| compound | symmetry | case | method | volume [Å³ per atom] |
|---|---|---|---|---|
| Nb₄ReMo | Cmmm | at 3 GPa | PET-OMat-S (machine-learned potential) | 17 |